Simulation summary

We ran r²SCANh on TlAsSe2 (P21/c) (on the r2SCAN+rVV10 structure) and found that its theoretical least direct gap is 1.57 eV.
When trigonal MnBr2 (manganese dibromide) (P-3m1) is calculated with r2SCAN, the volume is 28.2 Å³/atom.